First-principles data

formula; symmetry; method; result
TiOF2; P4/mmm; r²SCAN; "mean Bader atomic volume of titanium 6.8 Å³; mean Bader atomic volume of oxygen 16.2 Å³; mean Bader atomic volume of fluorine 14.7 Å³"
triclinic C32H32N2O2; P-1, triclinic; HSE; "calculated minimum direct energy gap 2.03 eV; calculated Eg^SOC 1.98 eV"
tetragonal Li2CsTeI; I4mm, tetragonal; r²SCAN+rVV10; V/N 33.0 Å³/atom
cubic GaZnCuIr; F-43m, cubic; r²SCAN; calculated Eg 0.00 eV
Ti3Pd2Al3; Immm; r²SCAN; "reflectivity (450 nm) 49 %; reflectivity (550 nm) 55 %; reflectivity (633 nm) 56 %; reflectivity (650 nm) 57 %"
orthorhombic Ga3Zn2Mg3; Cmcm, orthorhombic; r²SCAN; "partial DOS of Zn 3d states at EF per eV and Zn atom 0.012; partial DOS of Ga 4s states at EF per eV and Ga atom 0.059; partial DOS of Ga 4p states at EF per eV and Ga atom 0.50"
monoclinic Y8P4Se3; C2/m, monoclinic; r²SCAN; "C_abs/V of a small sphere in water (400–700 nm) 17 μm²/μm³; C_abs/V of a small sphere in water (700–1350 nm) 16 μm²/μm³"
monoclinic LaSb3; C2/m, monoclinic; r²SCAN+rVV10; DOS at EF with SOC 0.36 per eV per atom
tetragonal PdFeHf2; P4/mmm, tetragonal; r²SCAN; "elastic stiffness constant C11 239 GPa; elastic stiffness constant C12 102 GPa; elastic stiffness constant C13 115 GPa; elastic stiffness constant C33 239 GPa; elastic stiffness constant C44 51.4 GPa; elastic stiffness constant C66 45.8 GPa"
cubic AlFeRh2; Fm-3m, cubic; r²SCAN+SOC; spin magnetisation 0.99 T
tetragonal Zn5Ni2; P4/mbm, tetragonal; r²SCAN; "CIE L* 75; CIELAB red-green coordinate a* -4; CIE b* -5; colour coordinate C* (CIELAB) 6"
orthorhombic CdSbS2Cl; Pnma, orthorhombic; r²SCAN shifted to the HSE06 gap; "calculated energy difference ΔE (absorption onset minus band gap) 0.52 eV; absorption threshold for vertical transitions at α = 10 μm⁻¹ 3.08 eV; absorption coefficient at 589 nm from direct transitions 0.00 per μm; ideal solar conversion efficiency of a 0.5 micron thick PV cell without phonon-assisted absorption 6.9 %"
tetragonal SnY2LaN; P4/mmm, tetragonal; r²SCAN; "principal EFG component Vzz at the La site -22.8 ×10²¹ V/m²; asymmetry parameter of the electric field gradient at La 0.00; magnitude of the La quadrupole coupling constant 113 MHz; highest La NQR frequency 24.3 MHz; principal EFG component Vzz at the Y site -18.0 ×10²¹ V/m²; asymmetry parameter of the electric field gradient at Y 0.04"
C15H11NOS2; P-1; r²SCAN+rVV10; calculated minimum direct energy gap 2.35 eV
orthorhombic Ag4La3Si4; Immm, orthorhombic; r²SCAN; bulk modulus K 87 GPa
triclinic NpNaTe2O8; P-1, triclinic; r²SCAN; "mean Bader atomic volume of sodium 9.1 Å³; mean Bader atomic volume of neptunium 13.7 Å³; mean Bader atomic volume of tellurium 18.1 Å³; mean Bader atomic volume of oxygen 16.1 Å³"